Calculated properties

- Fe5Co4Ge (Cmmm), (100) surface: r²SCAN work function 4.80 eV
- La5Si2HI (I4/mcm): GGA-PBEsol volume 25.4 Å³ per atom
- W$_{2}$Ta$_{14}$CsSi$_{16}$N$_{40}$ (C2, monoclinic): r²SCAN (remark: the magnetic order is undecided) largest atomic moment 0.05 μB, magnetisation 0.03 T, size of the spin polarisation at Fermi level 50 %
- GdCN$_{2}$F (Pnma, orthorhombic): r²SCAN density 5.12 g/cm³, energy above competing phases 69 meV/atom, cohesive energy 6.18 eV/atom
- InTh$_{5}$As$_{4}$ (10$\bar{1}$10) surface (R$\bar{3}$m, rhombohedral): r²SCAN (remark: on (1 0 −1 10), next to Th) barrier to splitting gaseous H2 in r2SCAN 0.05 eV, barrier to splitting adsorbed H2 in r2SCAN 0.22 eV, transition-state energy for splitting H2 in r2SCAN 0.05 eV
- Re$_{2}$W$_{3}$Ta$_{2}$Sc$_{2}$ (P$\bar{3}$m1, trigonal): r2SCAN+rVV10 shear modulus 84 GPa, Young's modulus 221 GPa
- GeSi$_{4}$H$_{2}$ (P$\bar{3}$m1, trigonal): r2SCAN+D4 density 2.46 g/cm³, energy above competing phases 38 meV/atom
- Zr$_{2}$Sc$_{2}$GeS$_{8}$ (P2$_{1}$/c, monoclinic): r²SCAN bulk modulus 44 GPa
- orthorhombic calcium titanium trioxide, ion: H, by: interstitial, directions: 3: a learned potential (on structures that it relaxed and DFT didn't) migration barrier for interstitial H in all three directions, by a learned potential 0.55 eV
- Bi$_{7}$PbNaSi$_{6}$O$_{24}$ (P3, trigonal): r²SCAN density 6.63 g/cm³, energy above competing phases 47 meV/atom, cohesive energy 5.11 eV/atom
- ScAlO$_{3}$ (scandium orthoaluminate) (R3c, rhombohedral): HSEsol net magnetic moment 0.00 μB per atom
- Mo$_{5}$Ta$_{5}$S$_{2}$ (Immm, orthorhombic): r2SCAN+rVV10 density 11.29 g/cm³, energy above competing phases 218 meV/atom, cohesive energy 6.76 eV/atom, states at Fermi level 0.57 per eV per atom
- TcBaK$_{3}$Sb$_{3}$F$_{24}$ (Pmm2, orthorhombic): r²SCAN (remark: the magnetic order is undecided) largest atomic moment 1.71 μB, magnetisation 0.07 T, lead of parallel spins over the best other order -1 meV per magnetic atom
- SnNi (100) surface (C2/m, monoclinic): r²SCAN (remark: on the first side of (100), next to Ni, at a higher saddle than the lowest, with the bond at 1.76 Å) transition-state energy for splitting H2S in r2SCAN -0.07 eV
- delafossite AgAlO2 (R-3m), Zr on Al's site: the study of a defect (r2SCAN+rVV10, against HSE06's band edges) defect's formation energy in mid-gap, under the growth that favours it 2.37 eV
- FeAs$_{2}$O$_{4}$ (P4$_{2}$/mbc, tetragonal): r2SCAN+U+rVV10 largest atomic moment 3.43 μB, magnetisation 0.00 T, lead of parallel spins over the best other order -37 meV per magnetic atom
- AlBeMgCuS$_{4}$ (Pc, monoclinic), Cu-site Ni ($\mathrm{Ni_{Cu}}$): the study of a defect (r2SCAN, against HSE06's band edges) defect's formation energy in mid-gap, under the growth that favours it 0.51 eV
- ThCu$_{2}$Ba$_{2}$S$_{5}$ (C2/m, monoclinic): r²SCAN electronic permittivity by r2SCAN 6.28
- Al4Ge3O12 (P2/m): HSE least vertical distance from the electrons' band to the next, near its edge, in HSE06, up to 5 eV 1.44 eV
- Ni$_{2}$Y$_{3}$C$_{4}$I (Amm2, orthorhombic): r²SCAN shear modulus 52 GPa, Young's modulus 131 GPa
- VO$_{5}$I (Cc, monoclinic): HSE calculated band gap 3.40 eV
- GaAuO$_{2}$ (P6$_{3}$/mmc, hexagonal), neutral vacant Ga site ($\mathrm{Va_{Ga}}$): r²SCAN change of the net moment by a vacancy 0.00 μB
- layered perovskite MoSr$_{2}$O$_{4}$: r²SCAN net magnetic moment 0.00 μB per atom
- Be$_{4}$SeS$_{3}$ (P$\bar{4}$3m, cubic): r2SCAN+rVV10 formation energy -1.15 eV per atom